{"compound": "clean 2×1-reconstructed Si(001) surface", "system": "band of the antisymmetric Si-H stretch of SiH2 bonded to two Ge (one mode per cell) at the reacting site after the step SiH2(g) → SiH2* (at the two atoms of one dimer (bare Ge and bare Ge)), 2.4 nm² cell", "method": "r2SCAN+rVV10", "remark": "the product may have lower forms", "mean length of the stretching bonds [Å]": 1.481, "Cartesian force constant between the bond's two atoms (along the bond) [eV/Å²]": 17.2}